First-principles data

1. O3≡Si• dangling bond near the SiO2/Si0.75Ge0.25(110) interface, with the Si0.75Ge0.25 pseudomorphically strained to Si, 4.3 Å into the amorphous SiO2 from interface 2, total charge 0, reaction: Si-H + NH3 → Si-NH2 + H2: HISS (remark: one path at one site in one model; an end point may not be fully relaxed; may include a change elsewhere in the stack; more than one step, with one saddle converged; the path dips below its end; not checked against measurements) backward barrier 1.76 eV
2. near-interface dangling-bond defect on a C atom bonded to three Si atoms, in SiO2 on the polar (0001)/(000-1) surfaces of 4H-SiC, 0.8 Å into the 4H-SiC from interface 2, the C face, (000-1), of 4H-SiC against SiO2, total charge 0, reaction: C-H + HCl → C-Cl + H2: HISS (remark: one path at one site in one model; the products have a lower arrangement; not checked against measurements) backward barrier 1.78 eV